First-principles data

Task: estimate the DFT (r2SCAN) result for monoclinic TlBeInF₄ (space group P2₁/m).
Answer: shortest Be–F bond length 1.55 Å, shortest In–F bond length 2.32 Å and shortest Tl–F bond length 2.78 Å

Task: estimate the r²SCAN+rVV10 result for monoclinic ZrTeSe₄ (space group C2/m).
Answer: shortest Zr–Se bond length 2.71 Å and shortest Te–Se bond length 2.77 Å

Q: What does r²SCAN+rVV10 give for triclinic CsKNbSeS₂ (space group P-1)?
A: The shortest Nb–S bond length is 2.26 Å, the shortest Nb–Se bond length is 2.41 Å, the shortest K–S bond length is 3.23 Å and the shortest Cs–S bond length is 3.53 Å.

Task: estimate the DFT (r2SCAN) result for orthorhombic ScNi₅Ge₂ (space group Immm).
Answer: shortest Ni–Ge bond length 2.28 Å and shortest Sc–Ge bond length 2.82 Å

Q: What does r²SCAN+rVV10 give for orthorhombic C₄H₁₆Cl₆N₂Ti (space group Pnnm)?
A: The shortest N–H bond length is 1.03 Å, the shortest H–C bond length is 1.08 Å and the shortest Ti–Cl bond length is 2.35 Å.

Q: What does DFT (r2SCAN) give for monoclinic Hg₂(HF₂)F₄ (space group C2/m)?
A: The shortest H–F bond length is 1.14 Å and the shortest Hg–F bond length is 2.13 Å.

Q: What does r²SCAN+rVV10 give for triclinic C₂₂H₃₄MnN₆O₁₂ (space group P-1)?
A: The shortest Mn–O bond length is 2.19 Å.

Q: What does DFT (r2SCAN) give for orthorhombic CoRhPd (space group Cmcm)?
A: The first-neighbor distance r(Co–Co) is 2.32 Å, the shortest Co–Pd bond length is 2.51 Å and the shortest Co–Rh bond length is 2.59 Å.

Q: What does DFT (r2SCAN) give for rhombohedral KSc(CO₃)₂ (space group R-3)?
A: The shortest C–O bond length is 1.28 Å, the shortest Sc–O bond length is 2.09 Å and the shortest K–O bond length is 2.77 Å.

Task: estimate the DFT (r2SCAN) result for hexagonal CaZr₂Zn₆ (space group P6/mmm).
Answer: first-neighbor distance r(Zn–Zn) 2.44 Å, shortest Zr–Zn bond length 2.98 Å and shortest Ca–Zn bond length 3.04 Å

Task: estimate the DFT (r2SCAN) result for cubic pyrochlore Cd₂Re₂O₇.
Answer: shortest Re–O bond length 1.94 Å and shortest Cd–O bond length 2.22 Å

Task: estimate the r²SCAN+rVV10 result for LaBi2Sb2 (space group Cmcm).
Answer: shortest Bi–Sb bond length 3.13 Å, first-neighbor distance r(Sb–Sb) 3.16 Å, first-neighbor distance r(Bi–Bi) 3.18 Å and shortest La–Sb bond length 3.29 Å